- Hg3TeS2 (C2): r2SCAN meta-GGA harmonic mean of the directional hole effective masses 1.032 m_e
- Au₂ZnSnS₃Se (P1, #1): r2SCAN meta-GGA (remark: doubtful) harmonic mean of the directional hole effective masses 0.845 m_e
- NaLiS (F4̄3m, #216): DFT (PBEsol) (remark: doubtful) harmonic mean of the directional hole effective masses 0.864 m_e
- Li₃PSSe₃ (Cm, #8): r2SCAN meta-GGA harmonic mean of the directional hole effective masses 1.104 m_e
- Pb3Hf2O7 (I4/mmm): MGGAC harmonic mean of the directional hole effective masses 0.539 m_e
- Na₂PbSnCl₆ (R3, #146): vdW-DF2 harmonic mean of the directional hole effective masses 1.542 m_e
- NaBSiS₄ (I4̄, #82): DFT (PBEsol) harmonic mean of the directional hole effective masses 0.701 m_e, modulus of rigidity (Hill average) 17.87 GPa, E_Hill 47.18 GPa, elastic constant C11 81.85 GPa, elastic constant C12 25.14 GPa
- ordered Cs₀.₅Rb₀.₅Ga₀.₅In₀.₅O₂ (P2/m, #10): DFT (PBEsol) harmonic mean of the directional hole effective masses 1.349 m_e, modulus of rigidity (Hill average) 43.63 GPa, E_Hill 114.4 GPa, Poisson's ratio (Hill) 0.311, polycrystalline longitudinal sound velocity 4.957 km/s
- KMg4SbBi2 (P4/mmm): DFT-LDA harmonic mean of the directional hole effective masses 0.292 m_e
- CuBOSe (Cc): DFT (PBEsol) harmonic mean of the directional hole effective masses 0.867 m_e
- Li₂AcBSe₄ (I4̄2m, #121): DFT (PBEsol) harmonic mean of the directional hole effective masses 0.574 m_e, modulus of rigidity (Hill average) 29.11 GPa, E_Hill 74.37 GPa, elastic constant C11 100.0 GPa, elastic constant C12 36.41 GPa, elastic constant C13 38.54 GPa
- In2Al4AsPSb4 (Cm): HSE06 hybrid DFT harmonic mean of the directional hole effective masses 0.168 m_e, mixing energy relative to InAl₂PSb₂ and InAl₂AsSb₂ in the P3m1 structure -0.319 meV atom⁻¹